Computed values

Q: What does r²SCAN give for Pb3Zr2TiO9 in Cm, monoclinic?
A: The C46 is 11.5 GPa.

Task: estimate the r²SCAN result for Mg6MnGa2 in Cm, monoclinic.
Answer: C46 5.6 GPa

Task: estimate the r2SCAN+rVV10 result for Ba3SiS5 in Pnma.
Answer: C11 74.3 GPa, C12 27.8 GPa, C13 24.1 GPa, C22 102 GPa, C23 33.4 GPa and C33 72.9 GPa

Task: estimate the r2SCAN+U+rVV10 result for MnS2O6F2 in P-3, trigonal.
Answer: C15 -0.3 GPa

Task: estimate the r²SCAN result for Na4MgSi2Se6 in C2, monoclinic.
Answer: C11 67.4 GPa, C12 16.0 GPa, C13 17.6 GPa, C22 66.2 GPa, C23 14.6 GPa and C33 54.5 GPa

Task: estimate the r²SCAN result for Ba2Pt3InGa4 in P-4m2, tetragonal.
Answer: C11 109 GPa, C12 62.9 GPa, C13 71.8 GPa, C33 113 GPa, C44 34.4 GPa and C66 7.6 GPa

Q: What does r²SCAN give for Mg3ZrCu4 in R-3m, rhombohedral?
A: The C11 is 163 GPa, the C12 is 51.0 GPa, the C13 is 47.9 GPa, the C33 is 169 GPa, the C44 is 30.9 GPa and the C14 is -19.1 GPa.

Task: estimate the r2SCAN+rVV10 result for C4H8Br2CuN2O4 in C2/c, monoclinic.
Answer: C46 -3.2 GPa

Q: What does r2SCAN+rVV10 give for C14H20O4 in P-1, triclinic?
A: The C24 is 0.4 GPa, the C25 is 0.0 GPa, the C26 is -4.0 GPa, the C34 is -0.7 GPa, the C35 is -1.2 GPa and the C36 is 2.9 GPa.

Q: What does r²SCAN give for Sr2Rh3ZnGa4 in P-4m2, tetragonal?
A: The C11 is 134 GPa, the C12 is 52.0 GPa, the C13 is 86.6 GPa, the C33 is 126 GPa, the C44 is 33.3 GPa and the C66 is 14.5 GPa.

Task: estimate the r²SCAN result for LaBS3 in P21/m, monoclinic.
Answer: C44 7.4 GPa, C55 5.1 GPa, C66 17.7 GPa, C15 0.8 GPa, C25 0.1 GPa and C35 -3.3 GPa

Q: What does r2SCAN+rVV10 give for Mg2In2Bi3 in P-1, triclinic?
A: The C45 is -2.3 GPa, the C46 is -0.2 GPa and the C56 is 1.3 GPa.